Ta (space group Im-3m, #229), Zr substituting for Ta at a ⟨100⟩ edge dislocation, ⟨100⟩(011) slip system, dislocation line along ⟨011⟩, one defect every 9.3 Å along the dislocation
functional: DFT-PBEsol
distance from Zr to its nearest atom (at the core): 2.68 Å
Löwdin charge of Zr (at the core): 0.14 e
distance of its best site from the core's centre: 1.5 Å
excess Voronoi volume of its best site in the clean core: 23.6 %